DFT results

TiMoPtNi (#47), on the lattice of VMoPtNi by r²SCAN → mean distance to the closest neighbouring atom 2.608 Å, average distance from the Ti site to its 12 nearest neighbors 2.672 Å
Ga₂NSb (#26), +2.4% uniaxial strain along [100], other dimensions held by r²SCAN → mean distance to the closest neighbouring atom 2.177 Å, minimum first-shell distance around Sb 2.615 Å, largest Sb–ligand distance in the first coordination shell 2.702 Å
WNbCSi (#25), on the lattice of WMoCSi by r²SCAN → mean distance to the closest neighbouring atom 2.280 Å, average distance from the Nb site to its 2 nearest neighbors 2.228 Å
Co₃InN (#221), on the lattice of Co3PdN by r²SCAN → mean distance to the closest neighbouring atom 2.052 Å, average distance from the In site to its 12 nearest neighbors 2.680 Å
MgS₂ (#205), +2% biaxial strain in the (001) plane, other dimensions held by r²SCAN → mean distance to the closest neighbouring atom 2.262 Å, minimum first-shell distance around Mg 2.598 Å, largest Mg–ligand distance in the first coordination shell 2.642 Å
Sc₂InAlN₄ (#6), +1.5% biaxial strain in the (010) plane, other dimensions held by r²SCAN → mean distance to the closest neighbouring atom 2.020 Å, minimum first-shell distance around In 2.181 Å, largest In–ligand distance in the first coordination shell 2.243 Å
KTlTeSe₄ (#8), +2.4% biaxial strain in the (001) plane, other dimensions held by r²SCAN → mean distance to the closest neighbouring atom 2.736 Å, minimum first-shell distance around Tl 3.315 Å, largest Tl–ligand distance in the first coordination shell 3.953 Å
CsRb2TcO4 (I-4) by HSE (remark: doubtful: two programs disagree under PBEsol) → mean distance to the closest neighbouring atom 2.203 Å, average distance from the Tc site to its 4 nearest neighbors 1.799 Å